AlGaZn3N4 [Cc], Ge_Al center, doped with 16.7% germanium
functional: DFT (r2SCAN)
lattice parameter a: 14.40 Å
b: 6.444 Å
c-axis length: 5.639 Å
average bond length at the dopant site (4 nearest neighbors): 1.888 Å
atomic volume change ΔΩ/Ω_0: 0.821 %

Nb2SrKO6F [Immm], V_O[0] center (site 2 of 4), pure-element reservoirs, 44-atom supercell
functional: DFT-PBEsol
remark: doubtful
defect formation enthalpy ΔH_f: 5.77 eV

Rh4TiMg3 [R-3m]
functional: DFT (r2SCAN)
computed energy gap: 0.00 eV

Ni2TaP2, (11-20) surface slab, ~15 Å thick, indexed on the ordered crystal's axes, outermost Ni replaced by Pt
functional: DFT-PBEsol
E_vac − E_F: 4.98 eV

In2TeSe [P-3m1]
functional: r²SCAN+D3(BJ)
CBM effective mass: 0.10 m0

BaTiF6 (barium hexafluorotitanate) [R-3m], (11-20) surface plane, 11.1 Å thick film
functional: hybrid DFT (HSE06)
surface energy: 0.20 J/m2

Zn2Ag10Ba [P-1], H_i[0] center, 26-atom supercell
functional: hybrid DFT (HSE06)
average DOS within approximately ±0.4 eV of the Fermi level: 0.262 states/eV per atom

H3OBr [R3m], N substituting for O, 1 in 9
functional: PBEsol+D3(BJ)
remark: doubtful: differences from other cells or methods may come from unequal k-meshes, smearings or other settings
largest atomic spin magnetic moment: 0.243 μ_B

Ag2Ba [Cmmm], Zn_Ag center, 1 out of 16
functional: hybrid DFT (HSE06)
remark: doubtful
average DOS within approximately ±0.4 eV of the Fermi level: 0.384 states/eV per atom

GaZnAgTe3 [Cm], (010) surface plane, 4.3 Å thick film
functional: DFT-PBEsol
surface energy: 0.26 J/m2

layered RhLiO2 [R-3m]
functional: DFT (r2SCAN)
mean atomic volume: 9.4 Å3/atom

MnCaF6 [R-3]
functional: DFT (r2SCAN)
largest atomic spin magnetic moment: 2.568 μ_B

Sn4Rh2LaCa [P-1]
functional: hybrid DFT (HSE06)
average DOS within approximately ±0.4 eV of the Fermi level: 0.312 states/eV per atom
mixing enthalpy with respect to Cmcm CaRhSn2 and Cmcm LaRhSn2: 0.897 meV per atom

Ag4CaP2 [P4_2/mnm], (001) surface plane, 4.1 Å thick film
functional: hybrid DFT (HSE06)
E_vac − E_VBM: 4.86 eV

PdNi3Co4Fe2 [P1]
functional: DFT (r2SCAN)
average DOS within approximately ±0.4 eV of the Fermi level: 0.874 states/eV per atom
spin polarisation near the Fermi level: -70.80 %
largest atomic spin magnetic moment: 2.890 μ_B

ZnAgBa4 [P4/mmm]
functional: DFT (LDA)
average DOS within approximately ±0.4 eV of the Fermi level: 0.950 states/eV per atom

Nb4CuGaC2 [P-6m2]
functional: HSE12s
computed energy gap: 0.00 eV

AlB2-type niobium diboride [P6/mmm], Au_Nb center, 1 out of 8
functional: DFT (r2SCAN)
remark: doubtful: two programs disagree under PBEsol
ΔE_sub: 5.70 eV

GaZnAgSe3 [Cm]
functional: hybrid DFT (HSE06)
computed minimum direct band gap: 1.096 eV

CuGd3O6 [P-1]
functional: LDA+U+SOC
total magnetic moment per atom: 2.08 μB/atom

Re3P4 [P-1], V_P[0] center (next to 1 P and 4 Re), 35-atom supercell
functional: r²SCAN+SOC
average DOS within approximately ±0.4 eV of the Fermi level: 0.402 states/eV per atom

SrMg8Zn4 [C2/m], neutral Mg vacancy (12-fold site), 26-atom cell
functional: DFT (r2SCAN)
mean radial shift ⟨Δr⟩ of the defect's first neighbours (negative if inward): -0.038 Å
largest atomic shift in the host crystal: 0.095 Å

CuNiYLa [Amm2], (010) surface plane, 7.5 Å thick film
functional: DFT-PBEsol
E_vac − E_F: 3.11 eV

Sn4Au3CaBa2 [P-4m2], Ca_Ba[0] center, pure-element reservoirs, 30-atom supercell
functional: WC
remark: doubtful: it includes the strain energy of another functional's geometry
defect formation enthalpy ΔH_f: 0.90 eV

Ir8V [I4/mmm]
functional: DFT (r2SCAN)
average DOS within approximately ±0.4 eV of the Fermi level: 0.864 states/eV per atom

AlIrTcTa [F-43m], (110) surface plane, 13.1 Å thick film
functional: HSE12s
computed energy gap: 0.00 eV

GaNb2N [P6_3/mmc]
functional: DFT-PBEsol
remark: without LO-TO splitting
maximum zone-center phonon frequency (no LO-TO splitting): 570 cm⁻¹

Ge5C3 [I-42m]
functional: TASK
directionally averaged hole effective mass (harmonic mean): 0.230 m0

SrKSb [P6_3/mmc]
functional: SCAN+rVV10
computed energy gap: 0.87 eV

Al2Cs2P2S [C2/m], (010) surface plane, 9.9 Å thick film
functional: TM
remark: doubtful: it includes the strain energy of another functional's geometry
surface energy: 0.51 J/m2

Hf4Cu4Ge2Si2BiSb3 [Fmm2]
functional: r²SCAN+SOC
remark: doubtful: it includes the strain energy of another functional's geometry
mixing enthalpy with respect to P-4m2 Hf2Cu2GeSiSb2 and P-4m2 Hf2Cu2GeSiBi2: 2.193 meV per atom

ZrTeS4 [P2/m]
functional: EV93
computed energy gap: 1.20 eV